Computed values

transition state for N penetration into the Si-terminated IrSi(011) surface, axes b < a < c, the most weakly bound atom of an adsorbed layer of 5.1 N atoms/nm² (4 per cell), with the others left on the surface, between its most stable site on the surface and that up to 2.15 Å deep; rev-vdW-DF2 (remark: the layer reconstructs the surface, and other reconstructions may be lower; a whole plane shifted sideways, so it may depend on the slab's size; the saddle leads to a state with another adatom moved); vibrational wavenumber of N in the frozen host (lower of two modes normal to the path): 507 cm-1; higher of the two N vibrational frequencies perpendicular to the path (host atoms fixed): 757 cm-1
transition state for N diffusion into the stepped Rh(211) surface, nitrogen coverage 1.4 nm⁻², connecting the most favorable sites on the surface and at most 2.15 Å beneath it; rev-vdW-DF2; vibrational wavenumber of N in the frozen host (lower of two modes normal to the path): 473 cm-1; higher of the two N vibrational frequencies perpendicular to the path (host atoms fixed): 776 cm-1